Calculated properties

Calculations on the recoil ejection of Ni from the surface of bare NiSi(010), in the setting Pnma, whose b is the shortest axis (kick along the outward normal to the Ni atom, which has 3 Ni-Ni and 4 Ni-Si bonds to the surface and lies 0.03 Å below the highest atom, 1.13 nm² cell at 0 K, one trajectory after a recoil of 7.637 eV) with r2SCAN molecular dynamics yield a surface-normal KE of Ni (t = 10.31 fs) of 6.94 eV, a surface-normal KE of Ni (t = 22.11 fs) of 5.55 eV, a surface-normal KE of Ni (t = 35.45 fs) of 4.29 eV, a surface-normal KE of Ni (t = 47.94 fs) of 3.40 eV, a surface-normal KE of Ni (t = 65.15 fs) of 2.38 eV and a surface-normal KE of Ni (t = 86.06 fs) of 1.49 eV.